DFT results

At the rev-vdW-DF2 level, an ordered monolayer of the phosphonic acid C2H7O3P (R-PO(OH)2 → RPO3H* + ½ H2, R = ethyl) on clean Cu(111) single-crystal surface (coverage 4.55 molecules nm⁻², 1 per surface cell) shows a mean number of surface anchoring bonds of 3 per molecule and an average adsorbate–substrate bond length d(O–Cu) of 2.18 angstrom.
According to rev-vdW-DF2, an ordered monolayer of the silanetriol C6H8O3Si (O-H* + R-Si(OH)3 → O-Si(OH)2R* + H2O, R = phenyl) on OH-terminated α-Al2O3(0001) with a bridging OH density of 15.3 nm⁻² (coverage 3.41 molecules nm⁻², 2 per surface cell) (remark: the silanes aren't cross-linked) has a mean number of surface anchoring bonds of 1 per molecule and an average adsorbate–substrate bond length d(Si–O) of 1.65 angstrom.
According to rev-vdW-DF2, an ordered monolayer of the phosphonic acid C2H7O3P (R-PO(OH)2 → RPO3H* + ½ H2, R = ethyl) on uncoated TiN(100) substrate (coverage 3.2 molecules nm⁻², 2 per surface cell) has a mean number of surface anchoring bonds of 2 per molecule and an average adsorbate–substrate bond length d(O–Ti) of 2.08 angstrom.
At the rev-vdW-DF2 level, an ordered monolayer of the thiol C2H6S (R-SH → RS* + H*, R = ethyl, H* on a surface anion) on bare monoclinic HfO2(001) substrate (coverage 3.79 molecules nm⁻², 1 per surface cell) shows a mean number of surface anchoring bonds of 2 per molecule and an average adsorbate–substrate bond length d(S–Hf) of 2.79 angstrom.
According to rev-vdW-DF2, an ordered monolayer of the amine C6H7N (R-NH2 → RNH2*, R = phenyl) on clean Ru(0001) single-crystal surface (coverage 3.17 molecules nm⁻², 1 per surface cell) has a mean number of surface anchoring bonds of 1 per molecule and a N(molecule)–Ru(surface) bond length of 2.24 angstrom.
At the rev-vdW-DF2 level, an ordered monolayer of the phosphonic acid C6H7O3P (R-PO(OH)2 → RPO3* + H2, R = phenyl) on bare Co(0001) (4.76 molecules per nm², 2 per cell) shows a mean number of surface anchoring bonds of 6 per molecule and an average adsorbate–substrate bond length d(O–Co) of 2.10 angstrom.
At the rev-vdW-DF2 level, an ordered monolayer of the thiol C6H6S (R-SH → RS* + ½ H2, R = phenyl) on clean Mo(110) single-crystal surface (coverage 4.77 molecules nm⁻², 2 per surface cell) shows a mean number of surface anchoring bonds of 3 per molecule and an average adsorbate–substrate bond length d(S–Mo) of 2.46 angstrom.
At the rev-vdW-DF2 level, an ordered monolayer of the thiol C7H8S (R-SH → RS* + ½ H2, R = benzyl) on clean W(110) single-crystal surface (coverage 3.54 molecules nm⁻², 1 per surface cell) shows a mean number of surface anchoring bonds of 3 per molecule and an average adsorbate–substrate bond length d(S–W) of 2.46 angstrom.
According to rev-vdW-DF2, an ordered monolayer of the phosphonic acid C6H7O3P (R-PO(OH)2 → RPO3H* + H*, R = phenyl, H* on a surface anion) on bare Cu2O(111) (3.23 molecules per nm², 1 per cell) (remark: a non-stoichiometric surface may be more stable; includes a rearrangement of the surface) has a mean number of surface anchoring bonds of 1 per molecule and an O(molecule)–Cu(surface) bond length of 1.85 angstrom.